{"compound": "GeLa4Pd3Sb8", "space_group": "#111", "system": "nonmagnetic calculation", "method": "r²SCAN+rVV10", "theoretical density [g/cm^3]": 7.83, "cohesive energy [eV per atom]": 4.45, "DOS at the Fermi level [per eV per atom]": 0.339}
{"compound": "Ag16CrHg8O32Si7", "space_group": "#1", "method": "r2SCAN", "theoretical density [g/cm^3]": 7.40, "ΔE vs. competing phases [meV/atom]": 78, "cohesive energy [eV per atom]": 3.95}
{"compound": "V-Fe-Co-Ga compound VFeCo4Ga2", "space_group": "#166", "method": "r2SCAN", "remark": "the magnetic order is undecided", "net spin moment [Bohr magnetons per atom]": 0.00}
{"compound": "Na2Mg5InSn2", "space_group": "I4/mmm", "method": "r2SCAN", "K0 [GPa]": 30}